ordered Mg0.625Zn0.375O [P2/m], Ag_{Mg} defect (site 3 of 3), site fraction 1/10 | HSE06 | calculated highest occupied to lowest unoccupied eigenvalue gap 1.503 eV | total spin moment per cell 1 μ_B | maximum local spin moment 0.500 μ_B
In3GaAl2P6 [C222] | MS0 | cell volume per atom 23.1 Å3/atom
CaZn2AlSi [I-4m2], (100) surface plane, 8.0 Å thick film | r²SCAN (remark: doubtful) | DOS within ~0.2 eV of EF 0.354 states/eV per atom
RbHgBr3 [C2/m], (110) surface, 8.3 Å film | PBEsol | EA 4.06 eV
TaWSi [Pnma], neutral v_{Si} defect, supercell size: 24 atoms | HSEsol | DOS within ~0.4 eV of EF 0.429 states/eV per atom
Ag3Sc2AlO6 [C2/m] | PBEsol | k at 193 nm 0.946 | static refractive index n(0) averaged over directions 2.475
Co7P4 [P-6m2], neutral v_{P} defect (8-fold site), 33-atom cell, Co-rich growth conditions | HSE06 (remark: doubtful: it includes the strain energy of another functional's geometry) | formation energy 1.32 eV
K3ScH5F [P1] | r2SCAN+rVV10 | average electron effective mass 1.09 m_0
TaNb6Mo2 [C2/m], (100) surface plane, 9.7 Å thick film | HSE06 | calculated band-gap energy 0.00 eV
ordered Hf0.25Zr0.75Se2 [R-3m] | HSE06+D3 | calculated band-gap energy 0.94 eV
NiZn2Al6 [P-62m], (10-10) surface plane, 17.9 Å thick film | HSE12s (remark: doubtful) | WF 4.45 eV
Au7Ag5 [C2/m] | PBEsol | DOS within ~0.4 eV of EF 0.260 states/eV per atom
tistarite (Ti2O3), Y_{Ti} defect, site fraction 1/16 | HSE06 (remark: doubtful: a missing or small moment may come from starting with too little spin, or none) | DOS within ~0.4 eV of EF 0.083 states/eV per atom
Ca2ScPd4Ge3 [P-4m2] | HSEsol | C33 149.8 GPa | C44 31.69 GPa | isotropic Poisson ratio (VRH) 0.368
Ge3Pb5 [Fmm2] | SevenNet-l3i5 (machine-learned potential) (remark: doubtful: it relaxed to a cell whose proportions differ from the given one's by over 8%) | formation energy 0.20 eV atom⁻¹
CaMgBi [I4/mmm] | PET-OMat-S (machine-learned potential) | bulk elastic modulus 36 GPa
Ni5GaSe2 [I4/mmm], sheet, 2 layers | rVV10 | DOS within ~0.2 eV of EF 0.547 states/eV per atom
Y5InTe4 [I4/m] | PBEsol | lowest zone-center optical phonon frequency (negative if imaginary) 49.49 cm^-1
Li2RaGeTeSe3 [Cm] | PBE0-1/3 (remark: doubtful: it includes the strain energy of another functional's geometry) | ΔE_mix vs. I-42m Li2RaGeSe4 and I-42m Li2RaGeTe4 10.70 meV atom⁻¹
PdNi3N [C2/m] | r²SCAN | lattice parameter along the a axis 5.338 Å | lattice parameter b 10.83 Å | lattice parameter c 3.699 Å
Pt2ZnGa2 [P4/mbm], (100) surface plane, 13.9 Å thick film | r²SCAN | surface energy γ 1.55 J/m2
ordered In0.25Ga0.75P0.25As0.75 [Amm2], Al_{Ga} defect (next to 2 As and 2 P), site fraction 1/12 | HISS | calculated maximum bandgap in the neighbourhood of the Fermi energy 1.468 eV | calculated highest occupied to lowest unoccupied eigenvalue gap 1.468 eV
Ta2Ti3C5 [Immm], (010) surface, 8.7 Å film | r2SCAN+rVV10 | surface energy γ 2.02 J/m2
Ag2CdSnTe3Se [Cm] | HSE06 | median energy of optical transitions 4.499 eV
NaH2I [P21/m], Te_{I} defect, site fraction 1/8 | DD-RSH-CAM | calculated highest occupied to lowest unoccupied eigenvalue gap 3.102 eV | total spin moment per cell 1 μ_B | maximum local spin moment 0.592 μ_B
Ba2Ag4BiAs3 [P-4m2], neutral Ag_{As} defect (4-fold site), supercell size: 30 atoms | HSEsol | DOS within ~0.4 eV of EF 0.232 states/eV per atom
BaLaO [P4/nmm], S_{O} defect, site fraction 1/8 | PBEsol (remark: doubtful: it relaxed to a cell whose proportions differ from the given one's by over 8%) | substitution energy E_sub 3.55 eV
GaAl6P3As4 [C2/m], Be_{Al} defect (next to 5 As and 1 P), site fraction 1/18 | HSE06 | DOS within ~0.4 eV of EF 0.309 states/eV per atom
MnS2 [P-3m1] | rVV10 | lattice parameter along the a axis 3.384 Å | lattice parameter c 5.457 Å | density ρ 3.654 g/cm³ | average nearest-neighbor distance 2.355 Å | mean spacing of neighbouring layers 5.457 Å [observed: MnS2 (hauerite, Pa-3): density 3.5 g/cm³]
ordered Sn0.8Ge0.2SSe [Cm], 2D sheet, 2-layer slab | r2SCAN+D3(BJ) | cleavage energy 0.33 J/m2
Sc4FeAl3 [P4/mmm], (110) surface, 9.1 Å film | PBEsol | DOS within ~0.2 eV of EF 0.911 states/eV per atom | spin polarisation of the electronic states near the Fermi level -25.90 % | maximum local spin moment 1.225 μ_B
CdAs2 [P41212], neutral H_{i} defect, 24-atom cell, As-rich growth conditions | LDA (remark: doubtful: it includes the strain energy of another functional's geometry) | formation energy 0.80 eV